r2SCAN predicts that substitutional La on the Ga site (La_Ga) in ZB gallium arsenide (remark: this charge state isn't settled) has a nearest-neighbor La-As distance (charge state +2) of 2.84 Å, a distance of the La atom from the lattice site, charge +2 of 1.17 Å, a nearest-neighbor La-As distance (charge state +1) of 2.80 Å, a distance of the La atom from the lattice site, charge +1 of 1.02 Å, a nearest-neighbor La-As distance (charge state 0) of 2.75 Å and a distance of the La atom from the lattice site, charge 0 of 1.06 Å.

DD-RSH-CAM gives substitutional La on the Al site (La_Al) in B3 aluminum arsenide a nearest-neighbor La-As distance (charge state +1) of 2.82 Å, a distance of the La atom from the lattice site, charge +1 of 0.88 Å, a nearest-neighbor La-As distance (charge state 0) of 2.78 Å and a distance of the La atom from the lattice site, charge 0 of 0.94 Å.

HSE06 gives substitutional La on the Al site (La_Al) in CuAu-I Ga0.5Al0.5As (atomically ordered alloy) (remark: this charge state isn't settled) a nearest-neighbor La-As distance (charge state +2) of 2.80 Å, a distance of the La atom from the lattice site, charge +2 of 0.93 Å, a nearest-neighbor La-As distance (charge state 0) of 2.78 Å and a distance of the La atom from the lattice site, charge 0 of 0.95 Å.